formula  symmetry  system  theory  E_surf [J/m²]
Zr2TiC2  C2/m  (010) surface, 4.7 Å film  GGA-PBEsol  1.86